DFT results

a single Cu adatom on one layer of pseudomorphic Cu on W(110) by r2SCAN+rVV10 (remark: not checked against measurements; the added element's arrangement is assumed) → hopping diffusion barrier in the easiest direction 0.301 eV, barrier for exchange with a surface atom 0.031 eV
single Cu atom adsorbed on a pseudomorphic Nb bilayer on Mo(110) by r2SCAN+rVV10 (remark: not checked against measurements; the added element's arrangement is assumed) → hopping diffusion barrier in the easiest direction 0.243 eV
F adatom on Ti(0001) by RPBE (remark: the same calculation in r2SCAN+rVV10 missed its lab check on barriers) → hopping diffusion barrier in the easiest direction 0.339 eV
single germanium adatom on the hydrogen-terminated (111) surface of silicon (one hydrogen atom per top-layer atom) by r2SCAN+rVV10 (remark: this method missed its lab check on barriers; it has partly or wholly broken a bond of the surface) → hopping diffusion barrier in the easiest direction 1.061 eV
a single Ru adatom on one layer of pseudomorphic Ru on Ta(110) by GGA-PBEsol (remark: not checked against measurements; the adatom is partly embedded, or the surface buckles under it; the clean slab's structure differs between functionals; the added element's arrangement is assumed) → hopping diffusion barrier in the easiest direction 0.486 eV
single adatom of W on the Ru(0001) substrate capped with one pseudomorphic Mo layer by RPBE (remark: not checked against measurements; the added element's arrangement is assumed) → hopping diffusion barrier in the easiest direction 0.296 eV
lone Rh adatom on an Si-doped Rh(111) surface (1/4 of top-layer sites substituted) by r2SCAN+rVV10 (remark: not checked against measurements; the slab's magnetism may be an artefact; the added element's arrangement is assumed) → hopping diffusion barrier in the easiest direction 1.067 eV
N adatom on Pt(111) by r2SCAN+rVV10 (remark: this method missed its lab check on barriers; the program warned about an electronic state) → hopping diffusion barrier in the easiest direction 0.873 eV
a single Cu adatom on Cu(110) under 1.5% of biaxial compression by r2SCAN+rVV10 (remark: not checked against measurements) → hopping diffusion barrier in the easiest direction 0.329 eV, hopping diffusion barrier in the second easiest direction 1.303 eV, barrier for exchange with a surface atom 0.331 eV
single adatom of Zr on a one-layer-thick MoS2 sheet by rev-vdW-DF2 (remark: the same calculation in r2SCAN+rVV10 missed its lab check on barriers; the adatom is metastable, as it's lower once it enters or rearranges the surface; it may sink or react before it hops; assumes that the spin changes freely along the path) → hopping diffusion barrier in the easiest direction 0.659 eV
a single Al adatom on Ag(111) by GGA-PBEsol (remark: the same calculation in r2SCAN+rVV10 missed its lab check on barriers) → hopping diffusion barrier in the easiest direction 0.072 eV
single Ru adatom on clean tetragonal W2N(001) (β-Mo2N structure) by RPBE (remark: the same calculation in r2SCAN+rVV10 missed its lab check on barriers; the adatom is metastable, as it's lower once it enters or rearranges the surface; it may sink or react before it hops; the surface is metastable, as it has a lower form) → hopping diffusion barrier in the easiest direction 1.069 eV
a single Cu adatom on Co(0001) with a quarter monolayer of I by r2SCAN+rVV10 (remark: not checked against measurements; the added element's arrangement is assumed) → hopping diffusion barrier in the easiest direction 0.466 eV
lone Ir ad-atom directly on TaC(100), with no layer in between by r2SCAN+rVV10 (remark: this method missed its lab check on barriers) → hopping diffusion barrier in the easiest direction 0.565 eV
single adatom of F on a one-layer-thick WSe2 sheet by HSE06//r2SCAN+rVV10 (remark: the same calculation in r2SCAN+rVV10 missed its lab check on barriers) → hopping diffusion barrier in the easiest direction 0.397 eV
F adatom on Pd(111) by RPBE (remark: the same calculation in r2SCAN+rVV10 missed its lab check on barriers; the slab's magnetism may be an artefact) → hopping diffusion barrier in the easiest direction 0.130 eV